{"formula": "chlorinated rutile TiO2(110), with 2.6 terminal Cl and 2.6 bridging Cl per nm²", "case": "surface Ti atom (bonded to 5 O, and to F of the adsorbate; 2.2 Å below the adsorbate-free surface's top heavy atom) beside reacted F2 (split into 2 × F (on Ti)), coverage 0.87 per nm²", "xc": "r²SCAN ΔSCF on r²SCAN+rVV10 geometries", "remark": "its lab check passed, but had no case like this; its calibration, in a metal, may not carry over; other products may be lower; less sure, as electrons probably drifted into a level that the hole pulls down; less sure for a transition metal in a compound", "Ti 2p3/2 binding energy (referenced to the vacuum level of the adsorbate-free surface, calibrated to one measured line) [eV]": 464.79}